Experiment gives CsAu (Pm-3m) a = 4.263 Å (CsCl type) and a density of 7.065 g/cm³ (CsCl type). DFT (r2SCAN) predicts that CsCl-type CsAu [Pm-3m] has a lattice parameter a of 4.281 Å, a crystallographic density Dx of 6.982 g cm⁻³, an average nearest-neighbor distance ⟨dNN⟩ of 3.707 Å, a minimum first-shell coordination distance d_min of Cs of 3.707 Å and a maximum first-shell Cs–neighbour separation r_max of 3.707 Å.
PBE+U gives orthorhombic NaSrMnO3 [Cmce] a lattice parameter a of 5.581 Å, a cell length b of 11.23 Å and a c of 11.99 Å.
DFT (PBE) predicts that monoclinic Sn5Sb [Cm] has a lattice parameter a of 6.730 Å, a cell length b of 6.040 Å, a c of 8.716 Å, a crystallographic density Dx of 6.910 g cm⁻³, an average nearest-neighbor distance ⟨dNN⟩ of 3.077 Å and an interaxial angle β in the conventional cell of 104.0 degrees.
DFT (PBEsol) predicts that monoclinic Cr2TiS4 [C2/m] (uniaxial strain ε = -1% along [001]) has a lattice parameter a of 12.56 Å, a cell length b of 3.378 Å, a c of 5.923 Å, a crystallographic density Dx of 4.181 g cm⁻³, an average nearest-neighbor distance ⟨dNN⟩ of 2.353 Å and a minimum first-shell coordination distance d_min of S of 2.322 Å.